formula  symmetry  system  method  calculated E_gap [eV]  measured
chalcopyrite copper aluminum disulfide  -  -1% biaxial strain in the (001) plane  GGA-PBEsol  1.82  unstrained CuAlS2 (chalcopyrite, I-42d): band gap = 3.49 eV (direct)
monoclinic Sr2IrAl2  #12  -  r²SCAN  0.00  -
trigonal ZrCr2Se8  #164  -  mTASK  0.00  -
ScNbRuIn  P4mm  -  LDA  0.00  -
monoclinic TlH2N  #11  -  B1WC  1.47  -
Ba2HfOS3  Immm  -0.5% biaxial strain in the (001) plane  evGW0@r2SCAN  3.18  -
trigonal V2TiSi2C5  #156  -  HSE  0.00  -
trigonal TiP2O6F2  #164  -  GW (G₀W₀@r2SCAN)  4.99  -
rhombohedral InGa3BP5  #160  -  evGW0@r2SCAN  1.01  -
triclinic C14H14N4O6  #2  at 6 GPa  GW (G₀W₀@PBE)  4.06  -
orthorhombic VAu2  #63  -4.5% uniaxial strain along [100]  PBEsol+DMFT  0.00  -
1T-SiTe2  P-3m1  -3% uniaxial strain along [11-20]  BEEF-vdW  0.00  -
orthorhombic GeI3F  #62  at 4.5 GPa  r2SCAN+rVV10  1.97  -
rhombohedral SrNiH6  #166  -  DSH  3.76  -
hexagonal Y3RhAgPdGa3  #174  +1.5% uniaxial strain along [11-20]  HSE  0.00  -
trigonal KZnCoH6  #149  on the lattice of RbZnCoH6  r²SCAN  2.10  -
tetragonal AlGaS2Te  #78  -  r2SCAN0  4.17  -
tetragonal Ac2HfN2O2  #139  -  HSE  2.22  -
CdI2-type hafnium diselenide  -  +3.38% shear strain between [11-20] and [1-100]  r2SCAN+D3(BJ)  0.65  unstrained HfSe2 (CdI2 type, P-3m1): band gap = 1.13 eV (indirect, optical absorption)
SrAu2GeO4  I222  -  HSE  1.13  -
monoclinic Co5Cu  #10  -1.5% biaxial strain in the (010) plane  TPSS  0.00  -
tetragonal BaMgNi5P2  #123  +0.5% uniaxial strain along [110]  r²SCAN  0.00  -
Rb3NaAg2Bi2  Pm  -  HSE  1.14  -
C12H11Cl3CoN6  P-1  at 3 GPa  PBEsol+DMFT  2.36  -
tetragonal Zr4MoGe3  #140  -  GGA-PBEsol  0.00  -
hexagonal TiNb2AlC2  #194  -  HISS  0.00  -
hexagonal germanium carbide (GeC)  #194  -  HSEsol  0.99  -
orthorhombic Ga2TaSbO8  #65  at 6 GPa  GLLB-SC  4.23  -
n-butane (C4H10)  -  at 1 GPa  HSE06+D3  8.72  -
tetragonal Zn2HgS2Te  #119  -  DD-r2SCANH  1.25  -
Sn3Ge2Si  P3m1  -0.75% biaxial strain in the (0001) plane  HSE  0.00  -
orthorhombic selenium (Se)  #20  -  HSE12  1.88  Se (P3121): band gap = 1.8 eV (298 K)